a-InGaZnO4 at a low density of 4.75 g/cm³, In atom (bonded to 6 O at 2.06 to 2.56 Å), defect-free, quenched sample 1
functional: HSE06 on r²SCAN geometries
remark: such values missed their lab check, which had only other elements; a learned potential made the glass
¹¹⁵In quadrupolar coupling constant C_Q: 379 MHz

baddeleyite-type HfO2, Ag_i defect, charge +1, atom: Ag with 6 O at 2.13 to 2.64 Å and 3 Hf at 2.57 to 2.84 Å, part of the defect
functional: r²SCAN ΔSCF
remark: such values missed their lab check, which had only other elements
Ag 3d XPS chemical shift vs. Ag on the Hf site (q = -3): 3.55 eV
Ag 3d BE shift due to initial-state effects, relative to the Ag-on-Hf defect at q = -3: 4.16 eV
final-state contribution to the Ag 3d core-level shift relative to Ag on the Hf site in charge state -3: -0.61 eV